DFT results

Calculations on BaSrZr2O6 (Pmm2) with PBE yield a formation energy from the elements of -3.26 eV per atom. Calculations on InB3Sb4 (No. 160) with PBE yield a mass density of 5.905 g/cm³, a nearest-neighbor distance averaged over all atoms of 2.373 Å, a length of lattice vector a of 3.653 Å, a unit-cell parameter c of 46.30 Å and an average B-site bond length (4 nearest neighbors) of 2.263 Å.